Simulation summary

Formula	Space group	Theory	Polycrystalline transverse sound velocity [km/s]	Debye temperature derived from elastic moduli [K]
SrCa2Mg3O6	C2/m, No. 12	rigid-ion Morse (force field)	4.060	584.1